Simulation summary

Q: What does PBEsol give for Cu_n (n = 4) on a fluorinated α-Al2O3(0001) slab with 15.3 bridging F per nm² (non-reacted adsorption configuration) (remark: the same calculation in r2SCAN+rVV10 missed its lab check)?
A: The energy of the heaped or upright form less the flat-lying form is -0.10 eV.

Q: What does ωB97M-V//PBE0-D3(BJ) give for the gas-phase reaction Li(acnac) → Li + acnac (acnac: 4-methylamino-3-penten-2-onato) (remark: not checked against measurements)?
A: The bond dissociation enthalpy at 298 K is 437.8 kJ/mol, the Gibbs energy of reaction at 298 K and 1 bar is 396 kJ/mol, the Gibbs energy of reaction at 500 K and 1 bar is 368 kJ/mol and the Gibbs energy of reaction at 700 K and 1 bar is 341 kJ/mol.

Q: What does PBEsol on rescaled r2SCAN geometries give for one F atom captured by the Al monovacancy in cubic CoAl (No. 221) (4 Al and 1 Co neighbouring F, after migration of one Co from its own sublattice to that of Al, energy to create the vacancy included, F supplied by HF liberating H2, Al removed to a pure Al reservoir) (remark: not checked against measurements; run without spin, though r2SCAN would give the crystal moments; run without spin, though it lies lower with spin)?
A: The solution energy (without zero-point energy) is 4.55 eV and the solution energy (with zero-point energy from r2SCAN) is 4.47 eV.

Q: What does r2SCAN+rVV10 give for 5-atom Al cluster on α-SiO2(101) (cristobalite) with a surface F density of 4.9 nm⁻² (remark: this method missed its lab check; reactions weren't searched for, so a lower one may exist)?
A: The energy of a form that breaks surface bonds, relative to the lowest intact form is -1.26 eV.

Task: estimate the r2SCAN+rVV10 result for GaN, layered hexagonal, buckling suppressed by constraint, La dopant on 33.3% of cation sites (epitaxial constraint: wurtzite-phase (0001), biaxial strain +1%, single quasirandom configuration, Ga32La16N48).
Answer: volume per cation site 30.32 Å³, c/a ratio 1.682 and mean in-plane stress (positive if tensile) -0.8 GPa

Q: What does PBEsol on rescaled r2SCAN geometries give for a free-standing 1.16 nm thick (100) film of Ir (Fm-3m) (6 atomic layers, 300 K, current along [001]) (remark: not checked against measurements)?
A: The ballistic conductance per width is 26.2 G₀/nm, the ballistic conductance per cross-sectional area is 1.77 ×10¹⁵ S/m², the ratio to the bulk's ballistic conductance per area is 0.858 and the ratio to the bulk's conductivity (at the same constant relaxation time) is 0.682.

Task: estimate the PBEsol result for Si-doped antipolar orthorhombic Pbca Hf0.5Zr0.5O2 with 9.38% of the cation sites occupied by Si (stress-free, Zr15Hf14Si3O64 SQS supercell, one configuration) (remark: not checked against measurements).
Answer: energy relative to the polar Pca21 phase 24.6 meV per formula unit

Q: What does r2SCAN+rVV10 give for a short-circuited Al(111)/wurtzite Al0.67Sc0.33N(0001)/Al(111) capacitor (8 cation planes thick, ordered alloy with zigzag chains of the rarer cation, fcc Al strained to fit the film, abrupt single-domain model, with 1/3 N added for each outermost cation at its top interface, polarized away from the top interface, planes counted from the interface that the polarization points away from) (remark: not checked against measurements; an electrode reconstructed)?
A: The density of states at the Fermi level in cation plane 7 is 0.0074 per eV per cation and the density of states at the Fermi level in cation plane 8 is 0.040 per eV per cation.

Q: What does LAK on r2SCAN geometries give for the nearest metal to an H on metal at interstitial H (charge -1) in amorphous InGaO_x (In/Ga = 2/1) (remark: such values missed their lab check, which had only other elements; a learned potential made the glass; some sites include a lasting rearrangement of the glass; most sites probably have a lower form)?
A: The size of the quadrupole coupling C_Q of ¹¹⁵In (mean over 6 sites where that is In) is 222 MHz, the size of the quadrupole coupling C_Q of ¹¹⁵In (lowest of 6 sites where that is In) is 119 MHz, the size of the quadrupole coupling C_Q of ¹¹⁵In (highest of 6 sites where that is In) is 386 MHz and the scatter (1σ) of the size of the quadrupole coupling C_Q of ¹¹⁵In (over 6 sites where that is In) is 101 MHz.

Task: estimate the HSE06 result for an N vacancy with added O near the interface of SiO2 on Si3N4 (1.1 Å into the amorphous SiO2 from interface 1) (remark: one site in one model; this method missed its lab check).
Answer: isotropic Si-29 hyperfine coupling of the atom with the most spin (charge state 0) -965.4 MHz

Task: estimate the PBE0-D3(BJ)//ωB97X-D3(BJ) result for the gas-phase dissociative ionization e⁻ + TaCl2(OEt) → TaCl2⁺ + OEt + 2 e⁻ (remark: not checked against measurements; a structure keeps a stray imaginary mode).
Answer: thermochemical threshold energy at 0 K 12.59 eV

Task: estimate the r2SCAN on r2SCAN+rVV10 geometries result for the reaction Si-O + HF → Si-F + H-O of one molecule with one Si-O bond in a-Hf2Si2O5N2 (one typical bond, r = 1.68 Å, attacked Si with CN_O = 2 and CN_N = 2, leaving O with CN_Si = 1 and CN_Hf = 2, leaving-atom angles to the bond 92°/127°) (remark: the same calculation in r2SCAN+rVV10 missed its lab check on reaction energies; a learned potential made the glass; other bonds change too; the search is unsure in glasses with a metal; the attacked bond doesn't fully break).
Answer: reaction energy (from the free gas and the empty glass, negative if favourable) -0.10 eV